Computed values

Pb2Fe3 (space group R-3m, rhombohedral) was studied in r2SCAN meta-GGA, where its net magnetic moment μ equals 1.56 μB/atom.
Ca3SbN (space group Pm-3m, cubic) was studied in r2SCAN meta-GGA, where its net magnetic moment μ equals 0.00 μB/atom.
Within vdW-DF-cx, NdCI (space group C2/m) (remark: 4f moments left out) is found to have a net magnetic moment μ of 0.00 μB/atom.
Within r2SCAN+rVV10, MgCsI3 (space group P6_3/mmc, hexagonal) is found to have a net magnetic moment μ of 0.00 μB/atom.
Within r2SCAN meta-GGA, AlV3C2 (space group P6_3/mmc, hexagonal) is found to have a net magnetic moment μ of 0.00 μB/atom.
LiRbS (space group P4/nmm, tetragonal) was studied in r2SCAN+rVV10, where its net magnetic moment μ equals 0.00 μB/atom.
Ir7Co3 (space group C2/m, monoclinic) was studied in r2SCAN meta-GGA, where its net magnetic moment μ equals 0.00 μB/atom.
Al4CO4 (space group Cmc21) was studied in r2SCAN meta-GGA, where its net magnetic moment μ equals 0.00 μB/atom.
Within r2SCAN meta-GGA, CuKO2 (space group Cmcm, orthorhombic) is found to have a net magnetic moment μ of 0.00 μB/atom.
MoO3 (space group R3m, rhombohedral) was studied in r2SCAN meta-GGA, where its net magnetic moment μ equals 0.00 μB/atom.
Within r2SCAN meta-GGA, Rb2As3 (space group Fmmm) is found to have a net magnetic moment μ of 0.00 μB/atom.
Within r2SCAN meta-GGA, Al3Ag2La (space group P6/mmm, hexagonal) is found to have a net magnetic moment μ of 0.00 μB/atom.
ScAlO3 perovskite (space group Pnma) was studied in r2SCAN meta-GGA, where its net magnetic moment μ equals 0.00 μB/atom.
Within r2SCAN+rVV10, 1T-VS2 (remark: the magnetic order is undecided) is found to have a net magnetic moment μ of 0.33 μB/atom.
Ti3O4 (space group I4/mmm, tetragonal) was studied in r2SCAN meta-GGA, where its net magnetic moment μ equals 0.00 μB/atom.
Zr3Te2S4 (space group P3m1, trigonal) was studied in r2SCAN+rVV10, where its net magnetic moment μ equals 0.00 μB/atom.
Within r2SCAN meta-GGA, L10 GaTi (space group P4/mmm, tetragonal) is found to have a net magnetic moment μ of 0.00 μB/atom.
TiMn2 (space group P63/mmc) was studied in r2SCAN meta-GGA, where its net magnetic moment μ equals 0.00 μB/atom.
Mn2Na2S3 (space group C2/c, monoclinic) was studied in r2SCAN meta-GGA, where its net magnetic moment μ equals 0.00 μB/atom.
ZnNi3B2 (space group C2/m, monoclinic) was studied in r2SCAN meta-GGA, where its net magnetic moment μ equals 0.00 μB/atom.
MoNd2Te4O14 (space group P-1, triclinic) was studied in r2SCAN+rVV10 (remark: 4f moments left out), where its net magnetic moment μ equals 0.00 μB/atom.
ZnCd2MgTe4 (space group I-4, tetragonal) was studied in HSE06+D3, where its net magnetic moment μ equals 0.00 μB/atom.
Within r2SCAN meta-GGA, Mn3Ge2 (space group R-3m, rhombohedral) is found to have a net magnetic moment μ of 0.00 μB/atom.
Within r2SCAN meta-GGA, SnAgEr (space group P-62m, hexagonal) (remark: 4f moments left out) is found to have a net magnetic moment μ of 0.00 μB/atom.
FeN (space group F-43m, cubic) was studied in r2SCAN meta-GGA, where its net magnetic moment μ equals 0.00 μB/atom.
Within r2SCAN meta-GGA, Ga4SbAs3 (space group P-43m) is found to have a net magnetic moment μ of 0.00 μB/atom.
Ag4TeSe2 (space group C2/m, monoclinic) was studied in r2SCAN meta-GGA, where its net magnetic moment μ equals 0.00 μB/atom.
AlCoF5 (space group Immm, orthorhombic) was studied in PBE0, where its net magnetic moment μ equals 0.00 μB/atom.
CdSnGeAsP (space group I41md) was studied in r2SCAN+rVV10, where its net magnetic moment μ equals 0.00 μB/atom.
BiAl(BO3)2 (space group R-3) was studied in r2SCAN meta-GGA, where its net magnetic moment μ equals 0.00 μB/atom.
Within r2SCAN meta-GGA, rock-salt CeO (remark: the magnetic order is undecided) is found to have a net magnetic moment μ of 0.00 μB/atom.
Within r2SCAN+rVV10, CdAsP (space group I212121) is found to have a net magnetic moment μ of 0.00 μB/atom.